| Formula | Space group | Case | Theory | Remark | Result |
|---|---|---|---|---|---|
| HfZrO₄ | #7 | N(O)-v(O), ordered alloy, lowest-energy configuration for each charge state | DFT-HSE06 | its two charges lie on unlike sites or axes; not checked against measurements | ε(+/0) − E_v 4.03 eV; pressure coefficient of the (+1/0) transition level relative to the valence band maximum -7 meV/GPa; pressure coefficient of E_C − ε(+1/0) 18 meV/GPa |
| C on Se's site in free-standing monolayer SnSe (puckered) | - | - | r2SCAN+rVV10 + spin-orbit coupling | one charge is never the lowest in HSE06 (negative U); such values missed their lab check | acceptor ionization energy (0/-) 0.57 eV; E_c − ε(0/-) 0.73 eV; (0/-1) charge transition level relative to the vacuum level -4.07 eV |
| adatom of Se on free-standing monolayer WSe2 (2H) under 2% biaxial compression | - | - | DFT-HSE06 | such values missed their lab check | acceptor ionization energy (0/-) 2.19 eV; E_c − ε(0/-) -0.04 eV; (0/-1) charge transition level relative to the vacuum level -3.21 eV |
| monoclinic HfO₂ | #14 | Au(Hf) center, spin state with total moment 1 μB for defect charge 0 and 0 μB for defect charge -1 | HISS | one charge is never the lowest (negative U); this method missed its lab check | acceptor ionization energy (0/-) 1.69 eV; E_c − ε(0/-) 4.88 eV |
| rhombohedral LaAlO3 | R-3c | interstitial Ti | DD-RSH-CAM | a lower state may be missing; less sure for a partly filled d or f shell; r2SCAN misplaces the host's 4f levels; the host's gap may be too wide; this method missed its lab check | ε(2+/+) − E_v 4.57 eV; E_c − ε(2+/+) 1.82 eV; ε(+/0) − E_v 5.82 eV; donor ionization energy (+/0) 0.57 eV |
| InGaZnO₄ | #10 | Rh(Ga) center, cation-ordered cell, minimum-energy defect configuration for every charge state | DFT-r2SCAN | not checked against measurements | ε(+/0) − E_v 0.81 eV; pressure coefficient of the (+1/0) transition level relative to the valence band maximum -5 meV/GPa; pressure coefficient of E_C − ε(+1/0) 25 meV/GPa |
| zinc-blende GaP | #216 | Naᵢ center | HSE06 + a hydrogenic model with r2SCAN's band mass | a lower state may be missing; this method missed its lab check | ε(+/0) − E_v 2.23 eV; donor ionization energy (+/0) 0.03 eV |
| an extra Mo atom in amorphous SiO2 | - | mean over cells' lowest sites | DFT-r2SCAN | not checked against measurements; a learned potential made the glass | ε(3+/2+) − E_v 0.10 eV; ε(2+/+) − E_v 2.29 eV; ε(+/0) − E_v 3.59 eV |
| β-Si₃N₄ | - | N(Si) center, spin state with total moment 0 μB for defect charge -1 and 1 μB for defect charge -2 | DFT-HSE06 | - | ε(-/2-) − E_v 3.00 eV; E_c − ε(-/2-) 2.76 eV |
| beta-MoSi₂ | - | Taᵢ center | DD-RSH-CAM | an unsure finite-size correction; a lower state may be missing; the guest may have taken a host atom's site; spin-orbit coupling matters here, and is left out; less sure for a partly filled d or f shell; this method missed its lab check | ε(+/-) − E_v 0.15 eV; E_c − ε(+/-) 0.21 eV |
| Se replacing one Pd atom in isolated 1L pentagonal PdSe₂ | - | - | dielectric-dependent range-separated hybrid r2SCAN | such values missed their lab check | ε(+/0) − E_v 0.26 eV; donor ionization energy (+/0) 2.54 eV; (+1/0) charge transition level relative to the vacuum level -6.04 eV; acceptor ionization energy (0/-) 2.64 eV; E_c − ε(0/-) 0.16 eV; (0/-1) charge transition level relative to the vacuum level -3.66 eV |
| Si_Se defect in a free-standing InSe monolayer | - | - | DFT-HSE06 | such values missed their lab check | ε(+/0) − E_v 0.30 eV; donor ionization energy (+/0) 1.97 eV; (+1/0) charge transition level relative to the vacuum level -6.13 eV; acceptor ionization energy (0/-) 1.82 eV; E_c − ε(0/-) 0.45 eV; (0/-1) charge transition level relative to the vacuum level -4.61 eV |
| cubic Sc₂O₃ | #206 | Clᵢ center | G₀W₀@r2SCAN + r2SCAN relaxation energies | a lower state may be missing; an unsure finite-size correction; the host's gap may be too narrow; not converged with the cell's size; not checked against measurements | ε(3+/+) − E_v 0.69 eV |
| α-As₂Se₃ | - | Mo(As) center, occupying 4e with 3 Se neighbours at an average 2.43 Å | r2SCAN+rVV10 with HSE06 band edges | a lower state may be missing; less sure for a partly filled d or f shell | ε(+/0) − E_v 0.62 eV; donor ionization energy (+/0) 1.37 eV; acceptor ionization energy (0/-) 1.55 eV; E_c − ε(0/-) 0.45 eV |
| wurtzite GaN | #186 | K(Ga) center, most stable geometry for each charge state | DFT-HSE06 | the spin is unsure; not checked against measurements | acceptor ionization energy (0/-) 1.19 eV; pressure coefficient of the (0/-1) transition level relative to the valence band maximum -1 meV/GPa; pressure coefficient of E_C − ε(0/-1) 39 meV/GPa |
| Te-I | - | Hᵢ center | DD-RSH-CAM | an unsure finite-size correction; spin-orbit coupling matters here, and is left out; a charge may not be stable; this method missed its lab check | ε(+/-) − E_v 0.42 eV; E_c − ε(+/-) 0.02 eV |